Calculated properties

HSE06 run on sinoite (Si2N2O), H(i)-Al(Si), lowest-energy configuration for each charge state (remark: the supercell may bias an open shell's anisotropy; not checked against measurements) finished: rate of change of the formation energy with equibiaxial tensile strain in (001), charge +1, Fermi level at the top of the valence band = -31 meV/%, strain derivative of the defect formation energy under uniaxial tension along [100], charge state +1, Fermi level at the VBM = -12 meV/%